## unsupported 6-cation-layer Hf₀.₅Zr₀.₅O₂ (010) slab cleaved from the monoclinic P21/c phase, alternating planes of hafnium and zirconium, uptake of 2 HF per 27 Å² cell on each face
r2SCAN+rVV10 results
remark: not checked against measurements; sensitive to the arrangement of H; the k-mesh can miss a band edge
depth of the bulk conduction band minimum below the mean vacuum level of the two faces: 3.31 eV